Simulation summary

compound, space group, functional, energy of formation [eV/atom]
Sc2PuBr6, C2/m, r²SCAN+rVV10, -1.78